Computed values

compound  symmetry  case  functional  result  experimental value
hexagonal Ti  P6/mmm, No. 191  substitutional Ni atom (14-fold site), 1 in 36  r²SCAN  DOS within ~0.4 eV of EF 1.057 states/eV per atom  -
(101̄0)-oriented trigonal SnGa₂Mn₂ surface  P3̄m1, No. 164  11.3 Å film  PBEsol+DMFT  largest local d moment surviving at long times in the paramagnet 3.688 Bohr magnetons; max. instantaneous d moment 3.791 Bohr magnetons  -
tetragonal Ce₅Si₃  I4/mcm, No. 140  -  GGA-PBEsol  lattice constant a 7.637 Å; length of lattice vector c 12.57 Å  a = 7.89, c = 13.77 Å
monoclinic TlCl₃  C2/m, No. 12  -  r²SCAN+D3(BJ)  compression modulus 15 GPa  -
tetragonal SnCuNb₂  P4/mmm, No. 123  neutral Nb vacancy defect, 32-atom cell, from the pure elements  r²SCAN  E_form 1.38 eV  -
triclinic RhY₃Si₃  P1̄, No. 2  Ag-for-Rh substitution, 1 in 4  GGA-PBEsol  DOS within ~0.4 eV of EF 0.585 states/eV per atom  -
cubic Ba₃GeO  Pm3̄m, No. 221  -  r²SCAN  longitudinal sound velocity vl (polycrystalline) 3.847 km/s; transverse elastic wave velocity in the polycrystal 2.280 km/s; θD from elastic constants 239.3 K  -
trigonal Ir₃Si₂  P3̄m1, No. 164  Mn-for-Ir substitution (11-fold site), 1 in 18  BEEF-vdW  DOS within ~0.4 eV of EF 0.252 states/eV per atom; spin polarization around the Fermi energy -16.74 %; total magnetization of the cell 2.717 Bohr magnetons; highest spin moment of any atom 2.765 Bohr magnetons  -